Compound, Symmetry, Case, Method, Result
Ga1 Ge1 Na1 S4, #82, "B substituting for Ge, 1 in 4", DFT-LDA, total spin magnetic moment of the cell 1 Bohr magnetons; largest local spin magnetic moment μ_spin 0.219 Bohr magnetons
Ge4 Ni1 Pd2(11-20) surface, #166, 7.7 Å film, PET-OMat-S (machine-learned potential), specific surface energy 0.81 J/m2
Ir3 V1(0001) surface, #194, 8.6 Å film, r2SCAN+SOC, E_vac − E_F 5.46 eV
As1 Ga1 In1 P1(010) surface, #25, 10.2 Å film, r²SCAN, specific surface energy 0.69 J/m2